1. Cs2RuF2IBr3 (Fmm2): r2SCAN (remark: doubtful: the cell and its end members may not have kept one structure) mixing energy relative to Cs2RuF2Br4 and Cs2RuF2I4 in the I4/mmm structure 4.635 meV atom⁻¹
2. Cs2RuF2I3Br (Fmm2): optB88-vdW (remark: doubtful: it includes the strain energy of another functional's geometry) mixing energy relative to Cs2RuF2Br4 and Cs2RuF2I4 in the I4/mmm structure 5.065 meV atom⁻¹